Calculated properties

| Compound | Symmetry | Functional | Remark | K_0 [GPa] |
|---|---|---|---|---|
| GaAlAsP | I212121 | r2SCAN | - | 82 |
| BiMnO2S | P4mm | MACE-MPA-0 (machine-learned potential) | doubtful: it relaxed to a cell whose proportions differ from the given one's by over 8% | 103 |
| SnGeTe2 | P4/mmm | PBEsol | - | 51 |
| Ge2SeS | P4/mmm | PET-OMat-S (machine-learned potential) | - | 68 |